DFT results

Ti5V8 (R-3m); r2SCAN; states at the Fermi level: 1.32 per eV per atom